Computed values

We ran DFT (r2SCAN) on Y2Ra3O5Cl2 (No. 139) and found that its field gradient Vzz (Y) is 11.8 ×10²¹ V/m², its field gradient's asymmetry (Y) is 0.00, its field gradient Vzz (Cl) is 1.36 ×10²¹ V/m², its field gradient's asymmetry (Cl) is 0.00, its quadrupole coupling size (Cl) is 2.69 MHz and its highest NQR line (Cl) is 1.34 MHz.